Simulation summary

r2SCAN meta-GGA gives potassium electro-sodalite (K4Al3Si3O12) an unsigned quadrupole coupling constant (QCC) of O of 4.08 MHz and a highest nuclear quadrupole resonance frequency of oxygen of 1.22 MHz.
r2SCAN meta-GGA gives sulvanite Cu3NbS4 in P-43m a sulfur electric field gradient (EFG) asymmetry parameter of 0.00, an unsigned quadrupole coupling constant (QCC) of S of 7.05 MHz and a highest nuclear quadrupole resonance frequency of sulfur of 3.53 MHz.
r2SCAN+rVV10 gives Rb2CdThS4 in P2/m a Rb 4p orbital occupancy per atom of 6.0, a mean energy of the filled rubidium 4p states measured from the valence band edge of -10.36 eV, a Cd 4d orbital occupancy per atom of 10, a mean energy of the filled cadmium 4d states measured from the valence band edge of -7.39 eV, a Th 6d orbital occupancy per atom of 2.2 and a Th 5f orbital occupancy per atom of 0.7.
r2SCAN meta-GGA predicts that AgZn6Al in P4/mmm has an interband ε_2 at 0.5 eV of 209, an interband ε_2 at 0.75 eV of 110, an interband ε_2 at 1 eV of 64, an interband ε_2 at 1.25 eV of 44, an interband ε_2 at 1.5 eV of 30 and an interband ε_2 at 2 eV of 11.
r2SCAN meta-GGA gives RuIrGa2 in Fm-3m an elastic shear modulus of 112 GPa, a tensile modulus of 292 GPa, a Poisson's coefficient ν of 0.30, a ρ of 13.2 g cm⁻³, an inverse volume compressibility of 240 GPa and an A^U of 0.01.
r2SCAN meta-GGA gives HfPt5P in P4/mmm an interband ε_2 at 0.5 eV of 24, an interband ε_2 at 0.75 eV of 26, an interband ε_2 at 1 eV of 28, an interband ε_2 at 1.25 eV of 26, an interband ε_2 at 1.5 eV of 27 and an interband ε_2 at 2 eV of 26.
r2SCAN+rVV10 predicts that La6Sb3As2Se in C2/m has a ρ × λ (worst axis) of 50.6 ×10⁻¹⁶ Ω m².
r2SCAN meta-GGA gives Y2TaRh4Ge3 in P-4m2 a ρ × λ (worst axis) of 87.6 ×10⁻¹⁶ Ω m².
HSE06 hybrid DFT predicts that Sc2Hf3TiN6 in C2/m has a calculated energy gap of 0.00 eV.
r2SCAN+rVV10 predicts that Ga3AsTe3 in Pmn21 has a C44 of 32.7 GPa, a C55 of 34.4 GPa and a C66 of 13.7 GPa.
r2SCAN meta-GGA predicts that CrCoRh2 in Pmmm has a ρ × λ (worst axis) of 10.1 ×10⁻¹⁶ Ω m².
r2SCAN shifted to the HSE06 gap predicts that CaCuP2O7 in P-1 has a refractive index extrapolated to infinite wavelength of 1.69, an electronic part of the relative permittivity (ε_el) of 2.84, an index of refraction n for 589 nm light of 1.71, a birefringence Δn at long wavelengths of 0.119, a Δn(589 nm) of 0.139 and an Abbe's number of 42.